First-principles data

When *NH<sub>2</sub> → *NH + *H over Ru(0001) is calculated with harmonic transition-state theory on RPBE//rev-vdW-DF2, the log10 of the forward rate constant in s⁻¹ (200 °C) is 6.1, the log10 of the forward rate constant in s⁻¹ (300 °C) is 7.3, the log10 of the forward rate constant in s⁻¹ (400 °C) is 8.2 and the log10 of the backward rate constant in s⁻¹ (300 °C, per site at unit coverages) is 1.6. When the reaction Zr-O + HCl → Zr-Cl + H-O of one molecule with one Zr-O bond in a-ZrO<sub>2</sub> (at the product geometry, for one 2.05 Å bond chosen as representative, which had 7 O around the attacked Zr and 3 Zr around the leaving O, at 98° and 140° to the bond) is calculated with r2SCAN+rVV10 (remark: a learned potential made the glass; other bonds change too; the molecule falls apart with no barrier; the attacked bond doesn't fully break), the distance from the attacked Zr to the leaving O is 2.22 Å, the distance from the attacked Zr to the molecule's Cl is 2.60 Å, the distance from the molecule's Cl to the transferred H is 2.55 Å and the distance from the leaving O to the transferred H is 1.00 Å. When the reaction Y* + F* + H(Me2amd)(g) → Y(Me2amd)* + HF(g) (Me2amd = N,N'-dimethylacetamidinate) at a top Y atom (originally bonded to 8 F) on (010) facet of YF<sub>3</sub> (A = 1.66 nm² per surface cell) is calculated with RPBE//r2SCAN+rVV10 (remark: not checked against measurements), the reaction energy of the ligand's uptake is 1.54 eV. When the reaction Ge2H6(g) → GeH3* + GeH3* (dissociative adsorption) at the two atoms of one dimer (bare Si and bare Si) on H-terminated Si(001)-(2×1) apart from the reaction site, with one P atom in the nearest equivalent top-layer site not bonded to the reaction site (no H bonded to P, surface unit cell of 2.36 nm²) is calculated with HSE06-D3(BJ)//r2SCAN+rVV10 (remark: not checked against measurements), the adsorption energy before reaction (negative if bound) is -0.74 eV and the reaction energy (from the separated reactants to the product) is -2.90 eV.